DFT results

Calculations on Mg2GeSe4 in #227 ((001)-plane biaxial strain: +1.5%, cell clamped out of plane) with mBEEF yield an energy relative to the unstrained cell of 5.530 meV/atom and a mean in-plane stress, positive in tension of 1.920 GPa.
With PET-OMAD-S (machine-learned potential), we obtain for InBi in #187 (+2% uniaxial deformation along [0001]) (remark: doubtful: it relaxed to a cell whose proportions differ from the given one's by over 8%) an energy relative to the unstrained cell of 1.276 meV/atom and a uniaxial stress, positive in tension of 0.735 GPa.
Calculations on LaRuC2 in #63 (sheared by +1.5% between the [001] and [100] axes) with MACE-MPA-0 (machine-learned potential) yield an energy relative to the unstrained cell of 0.983 meV/atom and a shear stress of 1.436 GPa.
Calculations on Pb3ZrTiSnO9 in #8 (under biaxial strain of -1.5% in the (010) plane) with PET-OMAD-S (machine-learned potential) yield an energy relative to the unstrained cell of 3.912 meV/atom and a mean in-plane stress, positive in tension of -3.186 GPa.
With r2SCAN+D3(BJ), we obtain for Hf3PtSe8 in #164 (under biaxial strain of -3% in the (0001) plane) an energy relative to the unstrained cell of 23.23 meV/atom and a mean in-plane stress, positive in tension of -5.264 GPa.
Calculations on InAl3PAs3 in Pmm2 (-2.4% uniaxial strain along [001]) with r2SCAN yield an energy relative to the unstrained cell of 3.047 meV/atom and a uniaxial stress, positive in tension of -1.674 GPa.
With PBEsol, we obtain for KAuPSe3 in #12 (+1.2% uniaxial deformation along [100]) an energy relative to the unstrained cell of 0.232 meV/atom and a uniaxial stress, positive in tension of 0.280 GPa.
With GFN1-xTB (tight binding), we obtain for In4AlN5 in Cm (-1.5% biaxial strain in the (001) plane) an energy relative to the unstrained cell of 2.801 meV/atom and a mean in-plane stress, positive in tension of -1.861 GPa.
With PBEsol, we obtain for eta-AuSn4 in Ccce (+2.4% uniaxial strain along [100]) (remark: doubtful) an energy relative to the unstrained cell of 2.282 meV/atom.
With SevenNet-0 (machine-learned potential), we obtain for Hf3Ru4Zn in R-3m (+1% biaxial strain in the (0001) plane) an energy relative to the unstrained cell of 1.708 meV/atom and a mean in-plane stress, positive in tension of 1.696 GPa.
With HSE06, we obtain for A15 Ti3Ir in Pm-3n (+0.75% uniaxial strain along [110]) an energy relative to the unstrained cell of -6.138 meV/atom and a uniaxial stress, positive in tension of -1.142 GPa.
Calculations on Ga4B3As7 in R3m (+2% biaxial strain in the (0001) plane) with r2SCAN yield an energy relative to the unstrained cell of 8.931 meV/atom and a mean in-plane stress, positive in tension of 3.675 GPa.
With r2SCAN+D3(BJ), we obtain for LiAg2PCl6 in #146 (under biaxial strain of -2% in the (0001) plane) an energy relative to the unstrained cell of 1.800 meV/atom and a mean in-plane stress, positive in tension of -0.397 GPa.
Calculations on Mn6O in P-31m (-0.75% uniaxial strain along [11-20]) with CHGNet 0.3.0 (machine-learned potential) (remark: doubtful: it relaxed to a cell whose proportions differ from the given one's by over 8%) yield an energy relative to the unstrained cell of 0.247 meV/atom and a uniaxial stress, positive in tension of -1.176 GPa.
Calculations on Sb2Te3 in #164 (under uniaxial strain of +3% in the [1-100] direction, other dimensions fixed) with r2SCAN+D3(BJ) yield an energy relative to the unstrained cell of 5.998 meV/atom and a uniaxial stress, positive in tension of 1.913 GPa.
With SCAN+rVV10, we obtain for 3R graphite (C) (+1.2% uniaxial deformation along [1-100]) an energy relative to the unstrained cell of 4.107 meV/atom and a uniaxial stress, positive in tension of 12.61 GPa.
With rVV10, we obtain for C10H10F6IN2P in #12 (under biaxial strain of -0.5% in the (100) plane) an energy relative to the unstrained cell of 0.024 meV/atom and a mean in-plane stress, positive in tension of -0.070 GPa.
Calculations on Sc2S3 in #70 (+0.8% uniaxial deformation along [001]) with SevenNet-l3i5 (machine-learned potential) yield an energy relative to the unstrained cell of 0.402 meV/atom and a uniaxial stress, positive in tension of 0.746 GPa.
With PET-OMat-S (machine-learned potential), we obtain for AgZnTe2 in #122 (+1.5% uniaxial deformation along [110]) an energy relative to the unstrained cell of 0.601 meV/atom and a uniaxial stress, positive in tension of 0.469 GPa.
Calculations on InF3 in #167 (under biaxial strain of -2% in the (0001) plane) with MACE-MPA-0+D3(BJ) (machine-learned potential) yield an energy relative to the unstrained cell of 1.028 meV/atom and a mean in-plane stress, positive in tension of -0.563 GPa.
Calculations on zincblende HgS (-3.6% uniaxial deformation along [111]) with sX-LDA yield an energy relative to the unstrained cell of 8.569 meV/atom and a uniaxial stress, positive in tension of -2.368 GPa.
Calculations on Ti8Fe6IrPt in I4/mmm (-3% biaxial strain in the (110) plane, other dimensions held) with PET-MAD-S 1.6 (machine-learned potential) yield an energy relative to the unstrained cell of 31.30 meV/atom and a mean in-plane stress, positive in tension of -13.26 GPa.
Calculations on chalcopyrite AgAlS2 in I-42d (-1% biaxial strain in the (100) plane) with AM05 yield an energy relative to the unstrained cell of 0.950 meV/atom and a mean in-plane stress, positive in tension of -0.698 GPa.
With rigid-ion Morse (force field), we obtain for kyanite (Al2SiO5) in P-1 (+3% uniaxial strain along [010], other dimensions held) an energy relative to the unstrained cell of 9.287 meV/atom and a uniaxial stress, positive in tension of 10.63 GPa.
Calculations on CrCoPt6 in #99 (under biaxial strain of -2% in the (001) plane) with r2SCAN (remark: doubtful) yield an energy relative to the unstrained cell of 13.27 meV/atom.
Calculations on Ni2In in Cmcm (+3% uniaxial strain along [100], other dimensions held) with PET-MAD-S 1.6 (machine-learned potential) yield an energy relative to the unstrained cell of 6.147 meV/atom and a uniaxial stress, positive in tension of 4.761 GPa.
Calculations on Ga2Al4N3P3 in #8 (under biaxial strain of +1% in the (100) plane) with PBEsol yield an energy relative to the unstrained cell of 2.145 meV/atom and a mean in-plane stress, positive in tension of 2.328 GPa.
Calculations on C14H4S12 in P21 (-1.6% uniaxial strain along [100]) with PET-MAD-S 1.6+D3(BJ) (machine-learned potential) yield an energy relative to the unstrained cell of 0.247 meV/atom and a uniaxial stress, positive in tension of -0.354 GPa.
Calculations on K2NaTa3O9 in P-3m1 (-2.4% biaxial strain in the (0001) plane, other dimensions held) with r2SCAN yield an energy relative to the unstrained cell of 24.28 meV/atom and a mean in-plane stress, positive in tension of -13.10 GPa.
With PBEsol, we obtain for GaAl3As2P2 in #6 (under uniaxial strain of -4.5% in the [010] direction, other dimensions fixed) an energy relative to the unstrained cell of 21.33 meV/atom and a uniaxial stress, positive in tension of -7.267 GPa.
Calculations on Ti2V2C3 in #160 ((0001)-plane biaxial strain: +2%, cell clamped out of plane) with PET-OMat-S (machine-learned potential) yield an energy relative to the unstrained cell of 13.28 meV/atom and a mean in-plane stress, positive in tension of 9.512 GPa.
Calculations on RaSr2PdO5 in Immm (+0.8% uniaxial strain along [010]) with PET-MAD-S 1.6 (machine-learned potential) yield an energy relative to the unstrained cell of 0.496 meV/atom and a uniaxial stress, positive in tension of 1.255 GPa.